Simulation summary

HSE06 predicts that a neutral hafnium vacancy (V_Hf) (11-fold site) in Hf6CuAs2 (P31m) (27 atoms/cell) has a N(E) within ~0.4 eV of EF of 0.571 states/eV per atom.
HISS gives the (1 0 0) facet of BaCrS2 (P4/nmm) (9.1 Å thick) a largest single-site spin moment (m_max) of 3.514 Bohr magnetons.
r²SCAN gives substitutional magnesium on the tin site (Mg_Sn) (next to 4 Au and 2 Sb) in AuSn3Sb2 (I4/mmm) (1/15 substitution) a N(E) within ~0.4 eV of EF of 0.429 states/eV per atom.
r²SCAN gives the (11-20) facet of SrLa2P (R3m) (6.1 Å thick) a surface energy per unit area of 0.72 J m⁻².
As measured, bulk In2O3 (Ia-3) has an optical gap of 3.7 eV. HSE06 predicts that the (11-20) facet of indium sesquioxide (R-3) (11.1 Å thick) has a theoretical Eg (direct) of 2.406 eV.
optB88-vdW gives CuAgAu2In2Al2Te8 (C2) (remark: doubtful: it includes the strain energy of another functional's geometry) a ΔHf of -0.17 eV/atom.
r2SCAN+rVV10 gives a neutral Te vacancy (site 5 of 6) in WMo3S2Te6 (Cm) (24-atom cell) a mean outward NN displacement Δr around the defect of -0.047 Å and a maximum displacement of a host atom from its unrelaxed position of 0.058 Å.
HSE06 gives a neutral magnesium vacancy (V_Mg) (9-fold site) in MgCuAs (Pnma) (vs. pure elements, 48 atoms/cell) (remark: doubtful: it includes the strain energy of another functional's geometry) a defect formation energy of 1.64 eV.
rVV10 gives a neutral tellurium vacancy (V_Te) in Pt3TeS3Se2 (P3m1) (36 atoms/cell) a N(E) within ~0.4 eV of EF of 0.282 states/eV per atom.
HSE06+D3(BJ) predicts that a sheet of Ta3TeI7 (P63mc) (1 layer) has a theoretical bandgap energy of 1.39 eV.
In experiments on Ga0.5In0.5As (alloy, F-43m), the band gap is 0.75 eV. HSE06 gives GaInAs2 (Pmc21) a theoretical bandgap energy of 0.70 eV.
optB88-vdW gives the (1 0 0) facet of TiIrAu (C2/m) (8.7 Å thick) (remark: doubtful: it includes the strain energy of another functional's geometry) a surface energy per unit area of 2.10 J m⁻².
r²SCAN gives a neutral palladium-on-zirconium antisite (Pd_Zr) in Zr3Co2PdAl3 (P31m) (27 atoms/cell) a mean outward NN displacement Δr around the defect of -0.075 Å and a maximum displacement of a host atom from its unrelaxed position of 0.508 Å.
PBEsol predicts that the neutral boron interstitial (B_i) in Y2Rh3Si (R-3m) (vs. pure elements, 24 atoms/cell) has a defect formation energy of 1.37 eV.
PBEsol gives the (0 1 0) facet of Ni3Cu7 (C2/m) (5.3 Å thick) a surface energy per unit area of 2.16 J m⁻².
MACE-MPA-0 (machine-learned potential) predicts that LaPd4Sn2 (P42/mnm) (remark: without LO-TO splitting) has a highest-frequency Γ mode without LO–TO splitting of 190 cm⁻¹.
HSE06 predicts that substitutional bismuth on the manganese site (Bi_Mn) in rocksalt manganese mononitride (Fm-3m) (1/16 substitution) (remark: not the ground state; doubtful) has a substitutional energy of 4.00 eV.
mBEEF predicts that the (1 1 0) facet of TiNb2Mo (F-43m) (6.8 Å thick) has a N(E) within ~0.2 eV of EF of 1.392 states/eV per atom.
r²SCAN gives ordered InP0.625As0.375 (Cm) a lattice parameter a of 11.95 Å, a cell length b of 8.462 Å and a c of 10.36 Å.
r²SCAN predicts that Sb substituting for Co in Co2AlSi2 (P-3m1) (1 in 12) has a lattice parameter a of 3.981 Å, a c of 4.630 Å, an average of the 11 shortest interatomic distances from the doping site of 2.703 Å and an atomic volume change ΔΩ/Ω0 of 5.584 %.
HSE06 gives Ge5Se3S3 (Cm) a N(E) within ~0.4 eV of EF of 0.312 states/eV per atom.
LDA gives BaPbTaNbO6 (I4/mmm) (remark: doubtful: it includes the strain energy of another functional's geometry) an enthalpy of mixing ΔH_mix from the P4/mmm end members BaPbTa2O6 and BaPbNb2O6 of -6.098 meV/atom.
PBEsol predicts that Ba5Mg (P4/mmm) has an elastic stiffness coefficient c33 of 10.67 GPa, an elastic stiffness coefficient c44 of 10.28 GPa, a Poisson's ratio (Hill) of 0.227, a vL (polycrystal) of 2.181 km s⁻¹, a polycrystalline transverse sound velocity of 1.296 km s⁻¹ and a Debye temperature (elastic) of 114.3 K.
mTASK predicts that the (11-20) facet of AlGeO3 (P-31m) (9.7 Å thick) has an ionisation energy of 7.60 eV.